We ran r2SCAN on YPtAl [Pnma] and found that its shear modulus is 37 GPa and its Young's modulus is 100 GPa.
We ran r2SCAN on Th₂N₂Se [P3̄m1] and found that its shear modulus is 63 GPa and its Young's modulus is 162 GPa.
We ran r2SCAN on MgCdSi₂As₄ [I4̄] and found that its shear modulus is 34 GPa and its Young's modulus is 86 GPa.
We ran r2SCAN on Lu₂Y [R3̄m] and found that its shear modulus is 30 GPa and its Young's modulus is 73 GPa.